Simulation summary

[AM05] BaNi3Li2 (space group P6/mmm): atomic volume = 15 Å³ per atom
[DFT (PBEsol)] MgLi2SiTe4 (space group I-42m), +2% uniaxial strain parallel to [100]: atomic volume = 30 Å³ per atom